Calculated properties

With SevenNet-l3i5 (machine-learned potential), we obtain for Zr substituting for Ti (site 2 of 3) in Ba2SrTi3O9 (space group P4mm) (1 in 6) an energy of substitution of -0.61 eV.
Calculations on a (110)-oriented zinc-blende mercury(II) selenide surface (8.7 Å slab) with LDA yield an E_vac − E_VBM of 5.55 eV. Experiment gives HgSe (F-43m) an ionisation energy of 5.8 eV (photoelectric threshold).
With HSEsol, we obtain for MgCaC2N4 (space group C2/m) a calculated largest spacing between adjacent energy levels near the Fermi level of 4.762 eV and a calculated gap between the highest occupied and lowest unoccupied levels of 4.762 eV.
Calculations on a (11-20)-oriented ordered PbS0.8Se0.2 surface (space group R-3m) (8.4 Å slab) with PBEsol yield an electron affinity (EA) of 3.45 eV.
With PBEsol, we obtain for the (010) surface of CoAg2Cu (space group C2/m) (5.4 Å film) an E_vac − E_F of 4.35 eV.
Calculations on As substituting for Ge (next to 1 C) in Ge3Si2C (space group Cm) (1 in 18) with PBE yield a density of states within about 0.4 eV of the Fermi energy of 0.118 states/eV per atom.
Calculations on the (100) surface of MnP-type NiSi (space group Pnma) (10.2 Å film) with r2SCAN yield an E_vac − E_F of 4.90 eV. In the lab, NiSi (Pnma) shows a work function of 4.84 eV (approximate value).
Calculations on a (0001)-oriented AlGaO3 surface (space group R-3) (13.3 Å slab) with PBEsol yield an average nearest-neighbour interatomic distance of 1.863 Å, a slab thickness between the outermost nuclei of 11.31 Å and a min. internuclear distance of 1.775 Å.
With PBE+D3(BJ), we obtain for In3Sb3SeTe4S4 (space group Cm) a formation energy from the elements of -0.33 eV atom⁻¹.
With PBEsol, we obtain for SnC (tin monocarbide) (space group R3m) a lattice parameter a of 3.558 Å and a c-axis lattice parameter of 61.04 Å.
Calculations on GaAlAsSb (space group R3m) with PBEsol yield a lattice parameter a of 4.189 Å, a c-axis lattice parameter of 20.52 Å, a mass per unit volume of 4.688 g/cm³, an average nearest-neighbour interatomic distance of 2.516 Å and a min. internuclear distance of 2.461 Å.
With PET-OMat-S (machine-learned potential), we obtain for silicon replacing aluminum (site 1 of 2) in ordered Sc0.5Al0.5N (space group Cm) (sublattice concentration 1/9) an energy of substitution of 0.17 eV.
With SevenNet-l3i5 (machine-learned potential), we obtain for zirconium replacing niobium in Ru2NbSrSi2 (space group P4mm) (sublattice concentration 1/4) an energy of substitution of -0.72 eV.
Calculations on AlB2-type chromium diboride with PBEsol yield a net magnetization of 0.20 μ_B/atom.
Calculations on Sn4Pt (space group Ccce) with PBE yield a density of states within about 0.2 eV of the Fermi energy of 0.339 states/eV per atom.
With HSE06@PBE, we obtain for a (010)-oriented Pb3SSeTe surface (space group Imm2) (12.6 Å slab) an electron affinity (EA) of 3.32 eV.